DFT results

With RPBE, we obtain for the Cl2 adsorption complex on clean Ni(111) (coverage 1.20 per nm², reacted: split into 2 × Cl (on Ni), 1 Cl-Cl bond opened) a shortest Cl(adsorbate)-Ni(surface) bond length of 2.30 Å.